Simulation summary

Compound; Symmetry; Case; Theory; Remark; Result
ZnInGaSe3Te; P1; neutral point defect In_i, 35-atom cell; DFT-r2SCAN; -; "calculated widest DOS gap near the Fermi level E_F 0.859 eV; calculated gap between the highest occupied and lowest unoccupied levels 0.000 eV"
Zr2Sn3S3Se7; Cm; neutral point defect V_S (next to 1 Sn and 2 Zr), 30-atom cell, from the pure elements; PET-MAD-S 1.6+D3(BJ) (machine-learned potential); -; formation energy E_f 2.7 eV
(010)-oriented Sc3RhGaAl2Sn2 surface; Amm2; 6.0 Å film; DFT-HSE06; doubtful; density of states within about 0.2 eV of the Fermi energy 0.472 states/eV per atom
Mg4AlTaO8; F-43m; point defect W_Ta, 1 in 4; DFT-r2SCAN; doubtful; largest atomic spin magnetic moment 0.484 Bohr magnetons
(110)-oriented ordered Hf0.8Zr0.2C surface; I4/mmm; 4.6 Å film; DFT-PBEsol; -; E_vac − E_F 3.1 eV
orthorhombic PtSi; -; point defect Mo_Pt, 1 in 16; DFT-HSE06; -; density of states within about 0.4 eV of the Fermi energy 0.196 states/eV per atom
(100)-oriented TaNi7As2 surface; I4/mmm; 7.3 Å film; DFT-r2SCAN; -; "mean nearest-neighbour distance 2.349 Å; slab thickness between the outermost nuclei 5.627 Å; shortest interatomic distance 2.232 Å"
CsSnSb; C2/m; -; BEEF-vdW; -; density of states within about 0.4 eV of the Fermi energy 0.190 states/eV per atom